First-principles data

Cs2LiSbI4Br2 (space group Pm, no. 6); GGA-PBE; crystallographic density D_x: 3.924 g/cm³; mean nearest-neighbour (NN) spacing: 2.943 Å; unit-cell edge length a: 5.648 Å; b lattice parameter: 12.86 Å; lattice parameter c: 6.188 Å; angle β between the conventional lattice vectors a and c: 91.02 deg